Computed values

- tetragonal In2SbAs [P-4m2, No. 115]: PBE volume 33.0 Å³/atom